PBE+D3(BJ) run on NaSbBr2Cl2 [Pm] finished: shortest Cl nearest-neighbour distance = 2.645 angstrom, longest Cl–neighbour distance in the first coordination sphere = 2.895 angstrom
PBE+D3(BJ) run on As4P3Cl3 [Pc, monoclinic] finished: shortest Cl nearest-neighbour distance = 2.245 angstrom, longest Cl–neighbour distance in the first coordination sphere = 2.349 angstrom
r²SCAN+D3(BJ) run on ZrPtAs2Cl2 [P2/m, monoclinic] finished: shortest Cl nearest-neighbour distance = 2.483 angstrom, longest Cl–neighbour distance in the first coordination sphere = 2.564 angstrom
PBE+D3(BJ) run on YLuCl6 [C2] finished: shortest Cl nearest-neighbour distance = 2.594 angstrom, longest Cl–neighbour distance in the first coordination sphere = 2.645 angstrom
GGA-PBEsol run on rokühnite (H4FeO2Cl2) finished: shortest Cl nearest-neighbour distance = 2.133 angstrom, longest Cl–neighbour distance in the first coordination sphere = 2.133 angstrom
rev-vdW-DF2 run on FeCl2 (ferrous chloride) [C2/m, monoclinic] (remark: not the ground state) finished: shortest Cl nearest-neighbour distance = 2.449 angstrom, longest Cl–neighbour distance in the first coordination sphere = 2.459 angstrom
GGA-PBEsol run on K2S2O4ClF [Pm] finished: shortest Cl nearest-neighbour distance = 2.564 angstrom, longest Cl–neighbour distance in the first coordination sphere = 2.593 angstrom
PBE+D3(BJ) run on CaMgCl4 [C2/m, monoclinic] finished: shortest Cl nearest-neighbour distance = 2.496 angstrom, longest Cl–neighbour distance in the first coordination sphere = 2.737 angstrom